DFT results

r2SCAN run on Cd2Hg4S3Se3 (space group Cm) finished: enthalpy of formation = -0.42 eV/atom
MACE-MPA-0 (machine-learned potential) run on Mo2Sn3Te10 (space group C2/m) (remark: doubtful: it relaxed to a cell whose proportions differ from the given one's by over 8%) finished: enthalpy of formation = -0.13 eV/atom